La4Sc (I4/mmm) by PET-OMat-S (machine-learned potential) -> lowest optical phonon at the zone centre (negative if imaginary) 47.82 cm⁻¹
Ti2NbAl9 (Immm) by PET-MAD-S 1.6 (machine-learned potential) -> lowest optical phonon at the zone centre (negative if imaginary) 172.7 cm⁻¹
Pt4Ni3Ga (I4/mmm) by GGA-PBEsol -> lowest optical phonon at the zone centre (negative if imaginary) 78.77 cm⁻¹
TiCo2P2 (P-3m1) by PET-OMat-S (machine-learned potential) -> lowest optical phonon at the zone centre (negative if imaginary) 169.4 cm⁻¹